Calculated properties

Q: What does r2SCAN+rVV10 give for the reaction O-H* + SiPh(OMe)3 → O-SiPh(OMe)2* + MeOH (first ligand exchange) on α-cristobalite SiO<sub>2</sub>(101) with single silanols (one OH per surface Si) at 4.9 per nm² (1.63 nm² cell) (remark: not checked against measurements)?
A: The energy of adsorption before reaction, with negative values for bound states is -1.18 eV, the energy of reaction between isolated reactants and isolated products is -0.66 eV, the E(separated products, best site found) − E(separated reactants) is -0.91 eV, the E(adsorbed products) − E(separated reactants), before desorption is -1.06 eV and the desorption energy E<sub>des</sub> (gaseous product) is 0.41 eV.

Q: What does PBE0-D3(BJ)//ωB97X-D3(BJ) give for an intermediate of the gas-phase silylation Ir(C2H4)2Cp + SiH4 → Ir(C2H4)2(SiH3) + CpH (singlet, whose only reacting bonds are the old Ir-C and the new Ir-Si) (remark: not checked against measurements)?
A: The enthalpy relative to the separated reactants at 298 K is 37.7 kJ/mol.

Q: What does DFT (r2SCAN) give for a Ga atom (bonded to 4 O; 2.91 Å from the defect) at an O vacancy holding two H (charge 0; as two H on metals; the missing O was bonded to 3 In and 1 Zn; nearest metals In at 2.1 Å, Zn at 2.3 Å, In at 2.5 Å, In at 2.6 Å and Zn at 3.4 Å) in amorphous InGaZnO_x (In/Ga/Zn molar ratio 1/1/2) (remark: not checked against measurements; a learned potential made the glass; includes a lasting rearrangement of the glass; with the core hole its sign may differ)?
A: The initial-state ΔBE(Ga 1s) vs. the Ga mean in the defect-free film is 0.30 eV and the initial-state gallium 1s core-electron binding energy minus that of the same atom without the defect is -0.04 eV.

Task: estimate the ωB97M-V//ωB97X-D3(BJ) result for the gas-phase ion-pair formation e⁻ + GeHMe → GeH⁺ + CH3⁻ + e⁻ (remark: not checked against measurements).
Answer: reaction threshold energy from thermochemistry at 0 K 10.32 eV

Task: estimate the r2SCAN + Boltzmann transport with a constant relaxation time result for LuIr3B2 (P6/mmm) (r2SCAN structure) (remark: this method missed its lab check on Hall coefficients for a constant mean free path; the mean Hall coefficient's sign depends on the scattering that is assumed; so anisotropic that a polycrystal's value can lie far from the mean).
Answer: ordinary low-field Hall coefficient R<sub>H</sub> for B ∥ a at 295 K (negative for electrons) 2.62 ×10⁻¹⁰ m³/C, low-field ordinary Hall coeff. (295 K, B ∥ c, n-type negative) -4.98 ×10⁻¹⁰ m³/C and low-field ordinary Hall constant at 295 K, averaged over field directions (positive if hole-like) 0.086 ×10⁻¹⁰ m³/C

Q: What does r2SCAN+rVV10 give for the reaction AlMe3 → AlMe2* + Me* (dissociative adsorption) on bare monoclinic HfO2(-111) (1.31 nm² cell)?
A: The saddle-point distance R(Al···O) of the bond formed in the reaction is 2.28 Å, the saddle-point distance R(C···Hf) of the bond formed in the reaction is 2.39 Å and the saddle-point distance R(Al···C) of the bond broken in the reaction is 2.38 Å.

Q: What does transition-state theory on optB88-vdW//r2SCAN+rVV10 (no better than guessing on published processes) give for the initial uptake of bis(ethylcyclopentadienyl)ruthenium after the inhibitor 3-hexyne (100 Pa; a full layer wherever it stays) on bare Co(0001) against SiOCH (modelled by methylated amorphous SiO<sub>2</sub> with 2.8 Si-CH<sub>3</sub> and 1.4 OH per nm²) (precursor at 10 Pa) (remark: r2SCAN+rVV10 missed its lab check on sticking probabilities; first steps on ideal surfaces, not a film's selectivity; one patch of a glass that a learned potential made; the slab may have a lower form; this approach missed its lab check on selectivity; uptake on Co(0001) is rough; uptake on SiOCH may be too high)?
A: The log10 of the ratio of the uptake rate on Co(0001) to that on SiOCH at 250 °C is -2.2 and the log10 of the ratio of the uptake rate on Co(0001) to that on SiOCH at 350 °C is -2.7.

Q: What does scalar-relativistic r2SCAN give for a free pair of neutral beryllium and magnesium atoms (lowest electronic state found)?
A: The energy difference ΔE between the second-lowest and lowest electronic configurations found at a separation of 0.7 Å is 0.74 eV, the energy difference ΔE between the second-lowest and lowest electronic configurations found at a separation of 1.2 Å is 0.97 eV, the energy difference ΔE between the second-lowest and lowest electronic configurations found at a separation of 1.3 Å is 0.67 eV, the energy difference ΔE between the second-lowest and lowest electronic configurations found at a separation of 1.4 Å is 0.35 eV, the energy difference ΔE between the second-lowest and lowest electronic configurations found at a separation of 1.5 Å is 0.03 eV and the energy difference ΔE between the second-lowest and lowest electronic configurations found at a separation of 1.6 Å is 0.28 eV.

Task: estimate the ωB97X-D3(BJ) result for gaseous NbF (name: niobium monofluoride).
Answer: zero-point energy E<sub>ZP</sub> 0.040 eV and harmonic wave number ν̃_harm 648 cm⁻¹

Task: estimate the ωB97M-V/SMD//B3LYP-D4 result for the 1st intermediate of aq. Si-O cleavage by HF (Si(OSiH<sub>3</sub>)(OH)<sub>2</sub>-OSiH<sub>3</sub>, cluster model for SiO<sub>2</sub>) (4 further explicit waters, etchant at 1 mol/L, associative path; at this point: adduct).
Answer: Wiberg bond index (WBI) for the Si-O bond to the departing group 0.51, central Si atomic charge (IAO) 1.91 e, IAO-derived partial atomic charge on the O being displaced -0.99 e and WBI of the newly formed Si–F bond 0.47

Task: estimate the transition-state theory on rev-vdW-DF2//r2SCAN+rVV10 result for the reaction Hf(NEtMe)4 → Hf(NEtMe)3* + NEtMe* (Hf(NEtMe)4 = tetrakis(ethylmethylamido)hafnium) on bare Cu(100) (1.01 nm² cell, gas at 10 Pa) (remark: this method missed its lab check on sticking probabilities; crowded by its periodic images; the product can fall back, so it assumes a further step that takes 1 s).
Answer: log10 of the site-normalised net rate (s⁻¹) at 150 °C, parallel reactions not considered 3.2, log10 of the site-normalised net rate (s⁻¹) at 250 °C, parallel reactions not considered -0.8, log10 of the site-normalised net rate (s⁻¹) at 350 °C, parallel reactions not considered -3.5 and log10 of the site-normalised net rate (s⁻¹) at 450 °C, parallel reactions not considered -5.4

Task: estimate the ωB97M-V//ωB97X-D3(BJ) result for H atom elimination from SbH<sub>2</sub>F upon gas-phase electron capture to leave the SbHF⁻ anion (remark: not checked against measurements).
Answer: reaction threshold energy from thermochemistry at 0 K 1.33 eV